| Crystal | Space group | Case | Functional | Remark | Result |
|---|---|---|---|---|---|
| regular Si-Si bond with added OH near the interface of Si4O5N2 on Si(001) | - | in the silicon, 1.0 Å away from interface 1 | HSE06 | one site in one model; one charge is only metastable; a lower structure may be missing; its rebonding leaves an atom further out short of a bond; the defect moves or rebonds away from this site; this method missed its lab check | ε(+1/0) − E_VBM, Si 1.67 eV |
| HfZrO4 | Pc | Al on Zr's site next to F on O's site, an ordered alloy, in its lowest form at each charge | HSE06 | not checked against measurements | (-/2-) thermodynamic transition level above the valence band edge 5.49 eV; pressure dependence of the (-1/-2) level above EV, d(ET − EV)/dP 16 meV/GPa; pressure dependence of the (-1/-2) level depth below EC, d(EC − ET)/dP -5 meV/GPa |
| H interstitial in 4:2:3 (In:Ga:Zn) amorphous In-Ga-Zn oxide | - | sample #2 (168 atoms), Fermi level at the CBM, relative to ½H₂ | HSE06 | a learned potential made the glass; not checked against measurements; includes a lasting rearrangement of the glass | defect formation energy at the lowest-energy site (q = -1, OH beside two trapped electrons) 0.30 eV |
| p(2×2) asymmetric-dimer reconstruction of clean Ge(100) | - | N atom (bonded to 2 C and Sn; one of 2 alike) of intact adsorbed Sn(NMe2)4, 0.78 nm⁻² coverage | r²SCAN ΔSCF on r²SCAN+rVV10 geometries | not checked against measurements; at best metastable, as a reacted form is lower; less sure, as electrons probably drifted into a level that the hole pulls down | shift in N 1s binding energy from that of N bonded to 2 C and Sn in tetrakis(dimethylamido)tin(IV) vapour -0.11 eV; screening part of the nitrogen 1s chemical shift, ref. N bound to 2 C and Sn in gaseous TDMASn -1.70 eV |
| gaseous NiCl(NH2) | - | name: amidochloronickel | G0W0@ωB97X-D3(BJ)//ωB97X-D3(BJ) | not checked against measurements | BE of occupied level 1 (levels counted from the highest, degeneracies grouped) 10.2 eV; BE of occupied level 2 (levels counted from the highest, degeneracies grouped) 10.2 eV; BE of occupied level 3 (levels counted from the highest, degeneracies grouped) 10.6 eV; BE of occupied level 4 (levels counted from the highest, degeneracies grouped) 10.9 eV; BE of occupied level 5 (levels counted from the highest, degeneracies grouped) 11.0 eV; BE of occupied level 6 (levels counted from the highest, degeneracies grouped) 11.2 eV |
| β-Si₃N₄ | P6₃/m, #176 | complex of antisite silicon on the nitrogen sublattice and a magnesium-for-silicon substitution, N site in a shell of 3 Si, mean radius 1.74 Å, charge states -2 and -3 with net moments of 1 μB and 0 μB respectively | DD-r²SCAN | the pair isn't bound at some charges | (2-/3-) thermodynamic transition level above the valence band edge 4.94 eV; (2-/3-) thermodynamic transition level below the conduction band edge 2.01 eV |
| amorphous In-Zn oxide (In:Zn = 5:1) | - | In atom (bonded to 5 O; 2.85 Å from the defect) at interstitial H (charge +1; as a hydroxyl; nearest metals In at 2.5 Å, In at 2.6 Å, In at 2.7 Å, In at 2.8 Å and Zn at 2.9 Å) | HSE06 on r²SCAN geometries | such values missed their lab check, which had only other elements; a learned potential made the glass | ¹¹⁵In NMR quadrupolar coupling parameter C_Q 314 MHz |
| clean rutile TiO₂(110) | - | ordered monolayer of the thiol C11H22S (R-SH → RS* + H*, R = undec-10-enyl, H* on a surface anion), coverage 2.61 molecules nm⁻², 1 per surface cell | rev-vdW-DF2 | this kind of calculation missed its lab check; sensitive to the slab's thickness; protons moved, so the layer isn't quite the equation's product | monolayer thickness d between the uppermost atoms of the uncoated substrate and of the molecules, neglecting H 7.3 Å |
| HCO adsorbed on CH₂CHCH₂-precovered Ru(0001) with 2.9 CH₂CHCH₂ per nm² | - | surface cell area 1.02 nm² | rev-vdW-DF2 | this method missed its lab check on clean surfaces; an adsorbed state may be short-lived | formation energy referenced to gas-phase CH₄, H₂O and H₂ 1.05 eV |
| gaseous W(C2H4)(CO)5 | - | name: pentacarbonyl(ethylene)tungsten | B2GP-PLYP-D3(BJ)//ωB97X-D3(BJ) | not checked against measurements | adiabatic EA (anion relaxes to weakly associated fragments) 0.71 eV; anion VDE (anion is a weakly bound complex of fragments) 2.11 eV |
| the second intermediate in the aqueous cleavage of the Ge-Ge bond of Ge(OH)2F-GeH3 (a cluster model of germanium) by water | - | 3 further explicit waters, in pure water, associative path; at this point: with the bond broken and a new group on the center | ωB97M-V/SMD//B3LYP-D4 | - | IAO partial charge of the central Ge 1.86 e; IAO charge on the leaving Ge -0.34 e |
| trimethylsilyl-passivated SiO₂ (101) surface (α-cristobalite model) with 2.4 ≡Si-O-SiMe3 and 2.4 OH per nm² | - | etch step (*O)Si(CH3)3 + HF(g) + NH3(g) → *OH + NH3(g) + SiF(CH3)3(g) (HF breaking the last Si-O back bond, with NH3 as the proton's relay), 1.63 nm² surface cell | r²SCAN+rVV10 | - | zero-point energy correction to the activation barrier, relative to the adsorbed state 0.07 eV; difference in zero-point vibrational energy between the transition state and the separated reactants 0.25 eV; ZPVE correction to ΔE_rxn (separated products relative to separated reactants) 0.09 eV |
| wurtzite AlN | P6₃mc, #186 | complex of a carbon-for-nitrogen substitution and a boron-for-aluminum substitution, charge 0, spin 1/2, about C1 symmetry, nucleus: Al with 3 N at 1.87 to 1.90 Å and 1 C at 2.00 Å, 2.0 Å from the atom with the most spin | r²SCAN on HSE06 geometries | the isotropic part lacks core polarization | ²⁷Al isotropic hyperfine coupling constant -23.1 MHz; axial part b of the aluminum-27 hyperfine interaction (A∥ = A_iso + 2b) 2.21 MHz |
| the gas-phase dissociative electron attachment e⁻ + HfCl4(C2H4) → HfCl4⁻ + C2H4 | - | - | CCSD(T)//ωB97X-D3(BJ) | not checked against measurements | thermodynamic energy threshold E_thr at 0 K -0.97 eV |
| TS(PtCl₂(CO) + SiHCl₃ → PtH(SiCl₃)Cl₂(CO), gas-phase oxidative addition) | - | on the singlet potential energy surface | ωB97X-D3(BJ) | - | unsigned imaginary frequency νi 135 cm-1; length of the extra platinum-chlorine bond connecting the two reaction partners 2.75 Å; Mayer bond order (MBO) of the additional Pt–Cl bond linking the reactants 0.18; sum of Hirshfeld charges on the atoms of the first reactant -0.14 e |
| OH-terminated α-Al₂O₃(0001) with a bridging-OH coverage of 15.3 per nm² | - | reaction O-H* + (O)2HfCl2* → (O)3HfCl* + HCl (later ligand exchange; following O-H* + HfCl4 → O-HfCl3* + HCl and then O-H* + O-HfCl3* → (O)2HfCl2* + HCl; the grafted Hf is bonded to two O and one OH of the surface), 1.37 nm² surface cell | HSE06-D3(BJ)//r²SCAN+rVV10 | r2SCAN+rVV10 missed its lab check on barriers; a lower path may exist; may be largely strain; the path ends above the lowest product, and the step's own rise may be far lower; the saddle may be that of another motion | Ea,overall incl. desorption (largest energy increase from any state to a later one) 2.40 eV |